Calculated properties

B2GP-PLYP-D3(BJ)//ωB97X-D3(BJ) gives the gas-phase dissociation BBr3(thf) → BBr3 + THF (thf: tetrahydrofuran) (remark: not checked against measurements) a bond dissociation energy at 0 K of 0.85 eV.
r2SCAN-D4//ωB97X-D3(BJ) gives the gas-phase dissociation BCl3(OMe2) → BCl3 + Me2O (remark: not checked against measurements) a bond dissociation energy at 0 K of 0.46 eV.
B2GP-PLYP-D3(BJ)//ωB97X-D3(BJ) gives the gas-phase dissociation AsHBr2 → AsBr2 + H (remark: not checked against measurements) a bond dissociation energy at 0 K of 2.65 eV.
ωB97M-V//ωB97X-D3(BJ) gives the gas-phase dissociation HfF4(NHMe2) → HfF4 + HNMe2 (remark: not checked against measurements) a bond dissociation energy at 0 K of 1.22 eV.
B2GP-PLYP-D3(BJ)//ωB97X-D3(BJ) predicts that the MoCl₂ + Cl channel of gas-phase MoCl₃ dissociation (remark: not checked against measurements) has a bond dissociation energy at 0 K of 3.99 eV.
r2SCAN-D4//ωB97X-D3(BJ) gives the gas-phase dissociation TaOI → TaI + O (remark: not checked against measurements; a ground state's spin is unsure) a bond dissociation energy at 0 K of 8.42 eV.
r2SCAN-D4//ωB97X-D3(BJ) predicts that XeF → Xe + F (gas phase) (remark: not checked against measurements) has a bond dissociation energy at 0 K of 0.52 eV.
r2SCAN-D4//ωB97X-D3(BJ) gives the gas-phase dissociation IrF(CO)2 → IrF(CO) + CO (remark: not checked against measurements; includes a large, rough spin-orbit shift) a bond dissociation energy at 0 K of 2.91 eV.
B2GP-PLYP-D3(BJ)//ωB97X-D3(BJ) predicts that Ir(N₂) → Ir + N₂ (gas phase) (remark: not checked against measurements) has a bond dissociation energy at 0 K of 1.09 eV.
B2GP-PLYP-D3(BJ)//ωB97X-D3(BJ) gives the gas-phase dissociation SnHEt2 → SnEt2 + H (remark: not checked against measurements) a bond dissociation energy at 0 K of 1.88 eV.
CCSD(T)//ωB97X-D3(BJ) predicts that the PO(OH)₂ + H channel of gas-phase H₃PO₃ dissociation (parent molecule: phosphonic acid) (remark: not checked against measurements) has a bond dissociation energy at 0 K of 3.98 eV.
r2SCAN-D4//ωB97X-D3(BJ) predicts that bond scission in a free GeCl₂(OH) molecule to form GeCl₂ and OH (remark: not checked against measurements) has a bond dissociation energy at 0 K of 2.30 eV.
r2SCAN-D4//ωB97X-D3(BJ) gives bond scission in a free Ga(NCO)₃ molecule to form Ga(NCO)₂ and NCO (remark: not checked against measurements) a bond dissociation energy at 0 K of 4.01 eV.
r2SCAN-D4//ωB97X-D3(BJ) predicts that LaCl → La + Cl (gas phase) (remark: not checked against measurements; includes a large, rough spin-orbit shift; a ground state's spin is unsure; an atom's spin-orbit lowering may be too small) has a bond dissociation energy at 0 K of 5.11 eV.
r2SCAN-D4//ωB97X-D3(BJ) predicts that the gas-phase dissociation GaF(OH)2 → Ga(OH)2 + F (remark: not checked against measurements) has a bond dissociation energy at 0 K of 5.23 eV.
CCSD(T)//ωB97X-D3(BJ) predicts that bond scission in a free AlCl₂(NH₂) molecule to form AlCl₂ and NH₂ (remark: not checked against measurements) has a bond dissociation energy at 0 K of 4.61 eV.
ωB97M-V//ωB97X-D3(BJ) predicts that the WBr₄ + Cl channel of gas-phase WClBr₄ dissociation (remark: not checked against measurements) has a bond dissociation energy at 0 K of 2.54 eV.
ωB97M-V//ωB97X-D3(BJ) predicts that the gas-phase dissociation NHEt → C2H5 + NH (parent molecule: ethylaminyl radical) (remark: not checked against measurements) has a bond dissociation energy at 0 K of 3.37 eV.
ωB97M-V//ωB97X-D3(BJ) gives the gas-phase dissociation ZnMe(Me-amd) → Zn(Me-amd) + CH3 (Me-amd: N,N'-dimethylacetamidinato) (remark: not checked against measurements) a bond dissociation energy at 0 K of 3.19 eV.
B2GP-PLYP-D3(BJ)//ωB97X-D3(BJ) gives the gas-phase dissociation AlH(NMe2)2 → AlH(NMe2) + NMe2 (remark: not checked against measurements) a bond dissociation energy at 0 K of 3.91 eV.
CCSD(T)//ωB97X-D3(BJ) gives the AsO + O channel of gas-phase AsO₂ dissociation (remark: not checked against measurements) a bond dissociation energy at 0 K of 3.63 eV.
ωB97M-V//ωB97X-D3(BJ) gives the gas-phase dissociation TiCl3(OEt) → TiCl2(OEt) + Cl (remark: not checked against measurements) a bond dissociation energy at 0 K of 3.81 eV.
r2SCAN-D4//ωB97X-D3(BJ) gives bond scission in a free Si(NH₂)₃ molecule to form Si(NH₂)₂ and NH₂ (remark: not checked against measurements) a bond dissociation energy at 0 K of 2.50 eV.
ωB97M-V//ωB97X-D3(BJ) predicts that the gas-phase dissociation Rh(CO)(PMe3) → Rh(CO) + PMe3 (remark: not checked against measurements) has a bond dissociation energy at 0 K of 1.70 eV.
PBE0-D3(BJ)//ωB97X-D3(BJ) predicts that the AsF₂ + H channel of gas-phase AsHF₂ dissociation (remark: not checked against measurements) has a bond dissociation energy at 0 K of 2.74 eV.
CCSD(T)//ωB97X-D3(BJ) gives the gas-phase dissociation HfCl3Br → HfCl2Br + Cl (remark: not checked against measurements) a bond dissociation energy at 0 K of 5.19 eV.
ωB97M-V//ωB97X-D3(BJ) predicts that the gas-phase dissociation MoH2 → MoH + H (remark: not checked against measurements) has a bond dissociation energy at 0 K of 2.44 eV.
ωB97M-V//ωB97X-D3(BJ) gives the gas-phase dissociation ZrF4(NMe3) → ZrF4 + NMe3 (remark: not checked against measurements) a bond dissociation energy at 0 K of 1.17 eV.
r2SCAN-D4//ωB97X-D3(BJ) predicts that the gas-phase dissociation Co(EtCp)H → Co(EtCp) + H (remark: not checked against measurements) has a bond dissociation energy at 0 K of 3.07 eV.
B2GP-PLYP-D3(BJ)//ωB97X-D3(BJ) gives the gas-phase dissociation nBuOH → nBu + OH (parent molecule: 1-butanol) (remark: not checked against measurements) a bond dissociation energy at 0 K of 3.88 eV.
PBE0-D3(BJ)//ωB97X-D3(BJ) predicts that the gas-phase dissociation SiMe3(NEt2) → SiMe2(NEt2) + CH3 (remark: not checked against measurements) has a bond dissociation energy at 0 K of 3.70 eV.
r2SCAN-D4//ωB97X-D3(BJ) predicts that the gas-phase dissociation ZnEt2 → ZnEt + C2H5 (remark: not checked against measurements) has a bond dissociation energy at 0 K of 2.55 eV.